Calculated properties

In3Cu5O4 in C2 by r²SCAN (remark: doubtful: it includes the strain energy of another functional's geometry) → E_form -0.5 eV atom⁻¹
La2Ag2Ti3O10 in I4/mmm by LDA → E_form -3.0 eV atom⁻¹